Calculations on Cs2PbSnI6 (P4/m, tetragonal) (-2.4% biaxial strain parallel to (001)) with PBE yield a hole effective mass (harmonic mean over directions) of 0.111 mₑ.

Calculations on CaPbTi2O6 (P4mm, tetragonal) (under uniaxial strain of -2.4% in the [110] direction) with PBEsol yield a hole effective mass (harmonic mean over directions) of 0.711 mₑ, a strain energy per atom of 3.985 meV/atom and a uniaxial stress σ (positive in tension) of -4.142 GPa.

With mBJ, we obtain for GaAl2As3 (Imm2, orthorhombic) (under uniaxial strain of -2.4% in the [100] direction) a hole effective mass (harmonic mean over directions) of 0.267 mₑ.

Calculations on CdGeSi2O7 (C2, monoclinic) with PBEsol (remark: doubtful) yield a hole effective mass (harmonic mean over directions) of 2.422 mₑ.

With vdW-DF-C09, we obtain for MnSbS3 (R-3, rhombohedral) (-1.6% biaxial strain parallel to (0001)) a hole effective mass (harmonic mean over directions) of 1.291 mₑ and a highest spin magnetic moment among all atomic sites of 2.533 μB.

Calculations on half-Heusler TiPtGe (F-43m, cubic) with PBEsol yield a hole effective mass (harmonic mean over directions) of 0.644 mₑ.

Calculations on NaLi2Sc3N3Cl3 (Cm, monoclinic) (-1.2% biaxial strain parallel to (010)) with PBEsol (remark: doubtful) yield a hole effective mass (harmonic mean over directions) of 4.534 mₑ.

With LDA, we obtain for ordered Ga0.25Al0.75Sb (P-4m2, tetragonal) (external pressure of 8 GPa) a hole effective mass (harmonic mean over directions) of 0.182 mₑ.

With GFN1-xTB (tight binding), we obtain for ordered Ge0.125Si0.875 (R3m, rhombohedral) (+1.6% biaxial strain parallel to (0001)) (remark: doubtful: the gap is so narrow that the bands may be inverted) a hole effective mass (harmonic mean over directions) of 0.311 mₑ.

Calculations on Cs4SnPb3Br12 (Im-3m, cubic) with r2SCAN yield a hole effective mass (harmonic mean over directions) of 0.148 mₑ.

With PBEsol, we obtain for BaPb2As2O8 (P1, triclinic) (+2% biaxial strain parallel to (010)) a hole effective mass (harmonic mean over directions) of 1.585 mₑ, a strain energy per atom of 3.325 meV/atom and a mean biaxial stress (tension positive) of 1.796 GPa.

With GLLB-SC, we obtain for ordered In0.25Ga0.75N (Amm2, orthorhombic) (-1% biaxial strain parallel to (010)) a hole effective mass (harmonic mean over directions) of 0.361 mₑ.

Calculations on Sn4S5Se3 (Cm) with PBEsol (remark: doubtful) yield a hole effective mass (harmonic mean over directions) of 0.549 mₑ.

Calculations on a sheet of ordered In0.5Ga0.5S (under an in-plane biaxial strain of +1%) with RPBE (remark: doubtful) yield a hole effective mass (harmonic mean over directions) of 2.691 mₑ.

With mBJ, we obtain for LuHfNO2 (Pmma, orthorhombic) a hole effective mass (harmonic mean over directions) of 0.637 mₑ.

Calculations on Li3Te4TaO12 (P1, triclinic) with r2SCAN yield a hole effective mass (harmonic mean over directions) of 2.551 mₑ.

Calculations on Li3PO4 (lithium orthophosphate) (Pnma, orthorhombic) (-2% biaxial strain parallel to (001)) with PBEsol (remark: doubtful) yield a hole effective mass (harmonic mean over directions) of 3.328 mₑ.

Calculations on Sn3SiO8 (Cmmm) (at 5 GPa) with PBE yield a hole effective mass (harmonic mean over directions) of 1.541 mₑ.

Calculations on Sn2ZrS5Se (P3m1) with PBE+D3(BJ) yield a hole effective mass (harmonic mean over directions) of 0.627 mₑ.

Calculations on ordered Zr0.25Hf0.75O2 (Cmmm, orthorhombic) (under +5.4% shear between [001] and [100]) with LDA yield a hole effective mass (harmonic mean over directions) of 2.286 mₑ.

With LDA, we obtain for ordered MgTe0.25Se0.75 (R3m, rhombohedral) (-2% biaxial strain parallel to (0001)) a hole effective mass (harmonic mean over directions) of 0.425 mₑ, a strain energy per atom of 5.779 meV/atom and a mean biaxial stress (tension positive) of -1.706 GPa.

With PBEsol, we obtain for BaCaMg2O4 (P4/mmm) a hole effective mass (harmonic mean over directions) of 0.941 mₑ.

Calculations on Ge2SbScTe5 (P3m1, trigonal) (under uniaxial strain of -1% in the [1-100] direction) with rev-vdW-DF2 yield a hole effective mass (harmonic mean over directions) of 0.130 mₑ, a strain energy per atom of 0.593 meV/atom and a uniaxial stress σ (positive in tension) of -0.629 GPa.

With LAK, we obtain for Li2TaNbO6 (R3) (+0.8% biaxial strain in the (0001) plane) a hole effective mass (harmonic mean over directions) of 2.099 mₑ, a strain energy per atom of 0.573 meV/atom and a mean biaxial stress (tension positive) of 1.793 GPa.